{"formula": "reduced-density amorphous InGaZnO4 (ρ = 5.24 g cm⁻³)", "case": "O atom (bonded to 2 In, 1 Ga and 1 Zn; 3.45 Å from the defect) at interstitial H (charge -1; as H on metal; nearest metals Zn at 1.7 Å, Zn at 1.8 Å, In at 3.1 Å, In at 3.4 Å and Zn at 3.7 Å)", "xc": "LAK on r²SCAN geometries", "remark": "such values missed their lab check; a learned potential made the glass; the structure isn't a minimum in HSE06; usually not the lowest form at this charge; includes a lasting rearrangement of the glass", "oxygen-17 quadrupolar coupling C_Q [MHz]": -2.68}
{"formula": "amorphous 1:3:2 indium-gallium-zinc oxide", "case": "O atom (bonded to 1 In and 2 Ga; 3.53 Å from the defect) at an O vacancy holding two H (charge 0; as two H on metals; the missing O was bonded to 1 Ga and 3 Zn; nearest metals Ga at 1.8 Å, Zn at 2.0 Å, Zn at 2.2 Å, Zn at 2.2 Å and Ga at 3.0 Å)", "xc": "r²SCAN", "remark": "such values missed their lab check; a learned potential made the glass", "oxygen-17 quadrupolar coupling C_Q [MHz]": 5.48, "EFG asymmetry parameter η": 0.31}